## bare TiN(100), reaction [CH3O]* + Ru(tmm)(CO)3 → [CH3O]Ru(tmm)(CO)2* + CO (Ru(tmm)(CO)3 = tricarbonyl(trimethylenemethane)ruthenium) at a full inhibitor layer of trimethoxy(propyl)silane (bound by Si(nPr)(OMe)3 → SiC5H13O2* + CH3O*; 1.7 per nm²), less one molecule per cell,, 1.78 nm² cell
r2SCAN+rVV10 results
remark: not checked against measurements; a spectator ligand has slipped on or left its metal; from a constrained structure, not a true saddle
transition-state energy (relative to the separated reactants): 0.36 eV
activation barrier (from the adsorbed state): 2.05 eV

## methylated amorphous SiO2 with 2.8 Si-CH3/nm² and 1.4 OH/nm² (model of SiOCH), reaction [C4H9O3P]H* + Ru(EtCp)2 → [C4H9O3P]Ru(EtCp)* + EtCpH (Ru(EtCp)2 = bis(ethylcyclopentadienyl)ruthenium) at a full inhibitor layer of butylphosphonic acid (bound by BuPO3H2 + OH* → PC4H10O3* + H2O; 0.7 per nm²), surface cell area 1.45 nm²
optB88-vdW//r2SCAN+rVV10 results
remark: not checked against measurements; one patch of a glass that a learned potential made; the slab may have a lower form
transition-state energy (relative to the separated reactants): 0.76 eV
activation barrier (from the adsorbed state): 1.92 eV
reaction energy (from the separated reactants to the adsorbed products): -0.27 eV
reaction energy (from the separated reactants to the separated products): 1.22 eV

## amorphous Si3N4 surface with 4.3 NH2 nm⁻² and 4.3 NH nm⁻², reaction [C2H3O2]* + HfCp(OMe)3 → OMe* + [C2H3O2]Hf(C5H5)(OMe)2 (HfCp(OMe)3 = (cyclopentadienyl)trimethoxohafnium) at a full inhibitor layer of acetic acid (bound by AcOH + NH2* → C2H3O2* + NH3; 4.3 per nm²), surface cell area 1.16 nm²
HSE06-D3(BJ)//r2SCAN+rVV10 results
remark: not checked against measurements; a higher saddle may lie on the way; from a constrained structure, not a true saddle; its edge-sharing tetrahedra may be unusually reactive; one patch of a glass that a learned potential made; the slab has a lower form
transition-state energy (relative to the separated reactants): 0.72 eV
activation barrier (from the adsorbed state): 1.43 eV

## a-Al2O3 with an OH site density of 7.2 sites/nm², reaction [C6H5O]* + MoO2Cl2 → Cl* + [C6H5O]MoO2Cl at a full inhibitor layer of phenol (bound by phenol + OH* → C6H5O* + H2O; 3.6 per nm²), less one molecule per cell,, surface cell area 1.11 nm²
HSE06-D3(BJ)//r2SCAN+rVV10 results
remark: not checked against measurements; one patch of a glass that a learned potential made; the slab has a lower form; the top may be a constrained point on the way into the layer
transition-state energy (relative to the separated reactants): -0.18 eV

## clean W(110), reaction MoCl5 → MoCl4* + Cl* at a full inhibitor layer of hexanethiol (bound by HexSH → C6H13S* + ½ H2; 6.1 per nm²), surface cell area 1.48 nm²
r2SCAN+rVV10 results
remark: not checked against measurements; the inhibitors move aside, over an unknown barrier; the top may be a constrained point on the way into the layer
transition-state energy (relative to the separated reactants): 2.08 eV
shift of the transition-state energy by the inhibitor (inhibited less uninhibited surface, each at its best site): 8.84 eV

## clean Si(001)-(2×1) with rebonded SB steps, reaction SiH3CH3(g) → SiH2CH3* + H* (dissociative adsorption) at two neighbouring rebonded atoms at a step's foot (bare Si and bare Si), 4.73 nm² supercell
rev-vdW-DF2//r2SCAN+rVV10 results
remark: r2SCAN+rVV10 missed its lab check on barriers; the steps were kept buckled, though a level form with spins is lower in some methods
transition-state energy (relative to the separated reactants): -0.33 eV

## amorphous HfO2 with 6.7 OH per nm², reaction O-H* + HfCl4 → O-HfCl3* + HCl at a full inhibitor layer of 3-hexyne (bound by hexyne + H* → C6H11*; 2.5 per nm²), 1.19 nm² cell
r2SCAN+rVV10 results
remark: not checked against measurements; includes a rearrangement of the surface; one patch of a glass that a learned potential made
transition-state energy (relative to the separated reactants): -0.38 eV
activation barrier (from the adsorbed state): 1.18 eV
shift of the transition-state energy by the inhibitor (inhibited less uninhibited surface, each at its best site): 1.26 eV
reaction energy (from the separated reactants to the adsorbed products): -0.52 eV
reaction energy (from the separated reactants to the separated products): -0.29 eV

## clean Ru(0001), reaction Hf(NEtMe)4 → C12H31HfN4* + H* (by C-H scission; Hf(NEtMe)4 = tetrakis(ethylmethylamido)hafnium) at a full inhibitor layer of butylphosphonic acid (bound by BuPO3H2 → PC4H10O3* + ½ H2; 5.7 per nm²), surface cell area 1.57 nm²
rev-vdW-DF2//r2SCAN+rVV10 results
remark: not checked against measurements; a structure isn't fully relaxed; a surface atom is drawn up, over an unknown barrier; from a constrained structure, not a true saddle; its electronic state is in doubt; the inhibitors move aside, over an unknown barrier; the reference layer relaxed to a lower form
transition-state energy (relative to the separated reactants): 8.48 eV
activation barrier (from the adsorbed state): 9.07 eV
shift of the transition-state energy by the inhibitor (inhibited less uninhibited surface, each at its best site): 11.19 eV